Computed values

PbSeO4 (lead selenate) [P2_1/c, No. 14], (0 0 1)-oriented surface, 3.5 Å film / PBEsol / surface energy γ 0.25 J/m^2
FeCoNi3 [I4mm], (100) surface, 7.4 Å film / EAM (force field) / surface energy γ 2.03 J/m^2
(1 1 0) Nb5Mn4Ru surface [P4/mmm, No. 123], 6.5 Å film / r²SCAN (remark: doubtful) / surface energy γ 2.24 J/m^2
(1 0 0) NbPd4 surface [I4/m, No. 87], 12.5 Å film / LDA (remark: doubtful: it includes the strain energy of another functional's geometry) / surface energy γ 2.49 J/m^2
HgZn4SeTe4 [Cm], (010) surface, 8.6 Å film / PBEsol+D3(BJ) (remark: doubtful: it includes the strain energy of another functional's geometry) / surface energy γ 0.58 J/m^2
Y2ZnSn [P21/m], (100) surface, 11.2 Å film / r²SCAN / surface energy γ 1.24 J/m^2
(1 1 0) Pb3S2I2 surface [C2/m, No. 12], 12.3 Å film / PET-OMat-S (machine-learned potential) / surface energy γ 0.17 J/m^2
(1 1 0) HfTiCu surface [P4/nmm, No. 129], 8.6 Å film / PBEsol / surface energy γ 2.13 J/m^2
(1 1 0) Fr2NiCl6 surface [Fm-3m, No. 225], 14.5 Å film / PBEsol / surface energy γ 0.11 J/m^2
(1 0 0) YNi2Al2 surface [I4/mmm, No. 139], 5.9 Å film / HSE12s+SOC (remark: doubtful: it includes the strain energy of another functional's geometry) / surface energy γ 1.55 J/m^2
Zr2RhAu6 [C2/m], (010) surface, 3.8 Å film / SCAN+rVV10 (remark: doubtful: it includes the strain energy of another functional's geometry) / surface energy γ 1.68 J/m^2
MgScNiCu [F-43m], (110) surface, 4.4 Å film / HSEsol (remark: doubtful: it includes the strain energy of another functional's geometry) / surface energy γ 1.31 J/m^2